Task: estimate the DFT-PBEsol result for the (100) surface plane of monoclinic gallium sesquioxide (17.9 Å thick film).
Answer: surface energy 0.6 J/m2

Q: What does DFT-PBE give for the (11-20) surface plane of SnCdTe3 (space group R3m) (6.6 Å thick film)?
A: The surface energy is 0.2 J/m2.

Task: estimate the MACE-MPA-0 (machine-learned potential) result for the (100) surface plane of Si5CGe4 (space group Imm2) (5.6 Å thick film).
Answer: surface energy 0.8 J/m2

Task: estimate the PET-MAD-S 1.6 (machine-learned potential) result for the (001) surface of HfTiSi4 (space group C2/m) (7.2 Å film).
Answer: surface energy 1.9 J/m2

Q: What does DFT-PBEsol give for the (001) surface plane of cobalt metal (space group Fm-3m) (15.6 Å thick film)?
A: The surface energy is 2.9 J/m2.
Experiment gives Co (Fm-3m) a mean surface energy of 2.282 J/m² (high temperature, near melting point).

Q: What does DFT (LDA) give for the (110) surface of Mn2CoNi (space group P4/mmm) (8.1 Å film) (remark: doubtful: it includes the strain energy of another functional's geometry)?
A: The surface energy is 2.5 J/m2.

Task: estimate the DFT-PBEsol result for the (110) surface of α-CsCl (space group Pm-3m) (11.5 Å film).
Answer: surface energy 0.2 J/m2

Task: estimate the DFT-PBEsol result for the (101) surface plane of iron hemiboride (space group I4/mcm) (6.4 Å thick film).
Answer: surface energy 3.1 J/m2

Task: estimate the DFT-PBEsol result for the (111) surface plane of dirhodium phosphide (space group Fm-3m) (9.5 Å thick film).
Answer: surface energy 1.8 J/m2

Task: estimate the DFT-PBEsol result for the (110) surface plane of GaInP2 (space group Pmn21) (3.6 Å thick film).
Answer: surface energy 0.8 J/m2

Q: What does DFT-PBEsol give for the (11-20) surface of Mg3STe2 (space group P3m1) (8.7 Å film)?
A: The surface energy is 0.3 J/m2.

Task: estimate the PET-OMat-S (machine-learned potential) result for the (100) surface plane of Ti5ZrN6 (space group C2/m) (6.5 Å thick film).
Answer: surface energy 1.3 J/m2

Q: What does DFT-PBEsol give for the (100) surface of epsilon-Ag3Sn (space group Pmmn) (4.8 Å film)?
A: The surface energy is 0.8 J/m2.

Q: What does SevenNet-0 (machine-learned potential) give for the (11-20) surface plane of Al2CTe (space group R3m) (5.5 Å thick film)?
A: The surface energy is 0.6 J/m2.

Task: estimate the DFT-PBE result for the (100) surface plane of Al2GaInN4 (space group I-4) (11.5 Å thick film).
Answer: surface energy 2.4 J/m2

Q: What does PET-OMAD-S (machine-learned potential) give for the (010) surface plane of GaInS3 (space group Cm) (7.6 Å thick film)?
A: The surface energy is 0.2 J/m2.

Task: estimate the PBE+D3(BJ) result for the (001) surface plane of α-cristobalite germanium(IV) oxide (5.5 Å thick film).
Answer: surface energy 1.6 J/m2

Task: estimate the DFT-PBE result for the (111) surface plane of L12 FeNi3 (space group Pm-3m) (10.2 Å thick film).
Answer: surface energy 2.0 J/m2

Task: estimate the DFT-PBE result for the (100) surface of In4AlP5 (space group I-4) (13.9 Å film).
Answer: surface energy 0.9 J/m2

Q: What does DFT-PBE give for the (110) surface plane of MgAgAs-type PtTiGe (4.2 Å thick film)?
A: The surface energy is 1.7 J/m2.

Q: What does DFT-PBE give for the (110) surface plane of CsCl-type AuMg (9.3 Å thick film)?
A: The surface energy is 0.8 J/m2.

Task: estimate the PET-OMat-S (machine-learned potential) result for the (11-20) surface plane of TaTiC2 (space group R-3m) (9.3 Å thick film).
Answer: surface energy 3.3 J/m2

Task: estimate the DFT-PBEsol result for the (100) surface plane of α-diplatinum silicide (3.9 Å thick film).
Answer: surface energy 1.8 J/m2

Task: estimate the DFT-PBEsol result for the (001) surface of rock-salt ZrC (space group Fm-3m) (14.1 Å film) (remark: doubtful: it includes the strain energy of another functional's geometry).
Answer: surface energy 1.8 J/m2
Experimentally, ZrC (Fm-3m) has a mean surface energy of 0.9 J/m².